First-principles data

4H-SiC (space group P63mc), Al_Si, polytype: 4H, site: Si (hexagonal), charge: -1 e by r²SCAN → separation between the aluminum atom and each of its 4 nearest carbon atoms 1.97 Å, Al–C bond-stretching force constant (4 nearest C neighbours) 8.9 eV/Å²
C (space group Fd-3m), Al_i, net charge -1 e by r²SCAN → dNN(Al–C) 1.77 Å, spring constant for stretching between aluminum and the closest carbon atom 26.6 eV/Å², 2nd to 3rd shortest Al–C interatomic distance 1.86 Å, k_stretch(Al–C) for the 2nd–3rd closest C atoms to Al 16.4 eV/Å², distance between Al and its 4th closest C neighbour 1.89 Å, bond-stretching force constant k between Al and its 4th closest C atom 13.7 eV/Å²